First-principles data

With PET-OMat-S (machine-learned potential), we obtain for Co₂W₄Nb₅Ta [I4mm, no. 107] an elastic constant C44 of 51.26 GPa, a Poisson's ratio (Hill average) of 0.364, a longitudinal speed of sound in a polycrystal of 4.858 km/s, a transverse speed of sound in a polycrystal of 2.246 km/s and an elastic Debye temperature of 296.9 K.
Calculations on CoAgInBi [Pmn21] with TM (remark: doubtful: it includes the strain energy of another functional's geometry) yield a formation energy of 0.2 eV per atom.
With r2SCAN, we obtain for Ac2SeTeH2 [P-3m1] an electron effective mass of 0.32 electron masses.
With SevenNet-l3i5 (machine-learned potential), we obtain for infinite-layer SrCuO2 [P4/mmm] (at 4 GPa) a volume of 13 Å³ per atom.